Computed values

* monoclinic In3Ga2P2Sb3 (C2), -1.6% biaxial strain in the (010) plane: GW (G₀W₀@HSE06) computed energy band gap 1.03 eV
* rhombohedral Be2Cd2S3Te (R3m): hybrid DFT (HSE06) computed energy band gap 1.95 eV
* B33 NiTi, -1.5% biaxial strain in the (001) plane, other dimensions held: HSEsol computed energy band gap 0.00 eV [expt.: unstrained NiTi (austenite, Pm-3m): band gap = 0 eV (metallic, no gap)]
* monoclinic Sr2HfPtO6 (C2/m), -1.5% biaxial strain in the (001) plane: SOGGA11-X computed energy band gap 5.86 eV
* orthorhombic ordered Hf0.5Ti0.5Te2 (Imm2): hybrid DFT (HSE06) (remark: doubtful: the cell's symmetry or starting geometry may have kept it from a lower structure) computed energy band gap 0.00 eV
* NaAlS2 (C2), on the lattice of NaAlSe2: DFT-PBEsol computed energy band gap 3.09 eV
* WGa3 (Pmm2): hybrid DFT (HSE06) computed energy band gap 0.00 eV
* Sc4AsSe3 (Cmmm), +2% biaxial strain in the (001) plane: DFT (r2SCAN) computed energy band gap 0.00 eV
* trigonal SrYZn2Si2 (P-3m1): optB88-vdW computed energy band gap 0.00 eV
* orthorhombic Cs2AgTaSe4 (Fddd): hybrid DFT (HSE06) computed energy band gap 3.04 eV
* tetragonal NaLiIn2Te4 (I-4), +3% shear strain between [001] and [100]: hybrid DFT (HSE06) computed energy band gap 2.13 eV
* tetragonal Rb2NbSeCl5 (I4mm), at 4 GPa: hybrid DFT (HSE06) computed energy band gap 2.32 eV
* orthorhombic FrCs3Br4 (Cmmm), -0.75% biaxial strain in the (010) plane: DD-RSH-CAM computed energy band gap 7.45 eV
* trigonal ordered ZnS0.5Se0.5 (P3m1): DD-r²SCANH computed energy band gap 3.04 eV
* rhombohedral BeCd3S2Se2 (R3m): DFT-PBEsol computed energy band gap 0.83 eV
* SrPt3Zn2 (P6/mmm): hybrid DFT (HSE06) computed energy band gap 0.00 eV
* rhombohedral ordered Mg0.5Cd0.5Te (R3m): hybrid DFT (HSE06) computed energy band gap 2.16 eV
* trigonal CsTiO6Cl (P312): B1WC computed energy band gap 2.75 eV
* K3MgCoBiO6 (C2): hybrid DFT (HSE06) computed energy band gap 2.41 eV
* hexagonal NaBrF2 (P6_3/mmc): DD-RSH-CAM computed energy band gap 6.07 eV
* orthorhombic SrSnZnSb2 (Cmc2_1), on the lattice of BaSnZnSb2: hybrid DFT (HSE06) computed energy band gap 0.00 eV
* CuAu-ordered CuInS2: hybrid DFT (HSE06) computed energy band gap 1.16 eV [expt.: CuInS2 (chalcopyrite, I-42d): band gap = 1.53 eV (300 K)]
* orthorhombic TaPt2 (Cmcm), -1.5% uniaxial strain along [100]: OFR2 computed energy band gap 0.00 eV
* Li2InBiCl6 (R-3): DD-RSH-CAM computed energy band gap 4.69 eV
* tetragonal AgGa3As2Te2 (P-4m2): LAK computed energy band gap 0.55 eV
* NiHgF6 (R-3): PBEsol+U computed energy band gap 1.53 eV
* monoclinic Ag2Al2SSe3 (C2), +3.6% uniaxial strain along [100]: hybrid DFT (HSE06) computed energy band gap 2.43 eV
* tetragonal NbPt2Zn3 (P4/mmm): DFT-PBEsol computed energy band gap 0.00 eV
* rhombohedral ScBiS3 (R3c), +0.8% uniaxial strain along [1-100]: rVV10 computed energy band gap 1.60 eV
* KSr2SbO (P4/mmm): ωB97X computed energy band gap 5.16 eV
* tetragonal Rb2Sr2AsSb (P4mm): M06 computed energy band gap 2.13 eV
* chalcopyrite-type CuPN2: HISS computed energy band gap 4.00 eV